(110) In₂Ni₂Sr surface [C2/m], film 11.4 angstroms in thickness
functional: HISS
work function: 3.96 eV